Calculated properties

Compound, Symmetry, Case, Functional, Result
Sr₂Ca₄TeSe₅, "C2, no. 5", +1.12% shear strain between [100] and [010], SevenNet-l3i5+D3(BJ) (machine-learned potential), E(ε) − E(0) 0.271 meV/atom; shear component of the stress tensor 0.278 GPa
cristobalite-type PNO, "I2₁2₁2₁, no. 24", -1% biaxial strain in the (010) plane, PBEsol, E(ε) − E(0) 1.546 meV/atom; mean in-plane stress (negative in compression) -1.799 GPa
rock-salt GaN, "Fm-3m, no. 225", -1% uniaxial strain along [001], PET-OMAD-S (machine-learned potential), E(ε) − E(0) 0.703 meV/atom; σ_uniaxial (tensile > 0) -2.470 GPa
Mg₂NiN₂, "C2/m, no. 12", +3% biaxial strain in the (001) plane, HSE06, E(ε) − E(0) 15.97 meV/atom; mean in-plane stress (negative in compression) 6.700 GPa
L12 TiPd₃, -, -1.5% uniaxial strain along [111], OFR2, E(ε) − E(0) 3.328 meV/atom; σ_uniaxial (tensile > 0) -4.814 GPa
Al₅PBi₂Sb₂, "R3m, no. 160", +0.8% biaxial strain in the (0001) plane, LDA, E(ε) − E(0) 1.238 meV/atom; mean in-plane stress (negative in compression) 0.899 GPa
scheelite SrWO4, I41/a, -0.8% uniaxial strain along [110], r2SCAN, E(ε) − E(0) 0.323 meV/atom; σ_uniaxial (tensile > 0) -0.874 GPa
Cd3Hg2Se5, R3m, -1% biaxial strain in the (10-10) plane, r2SCAN, E(ε) − E(0) 1.208 meV/atom; mean in-plane stress (negative in compression) -0.666 GPa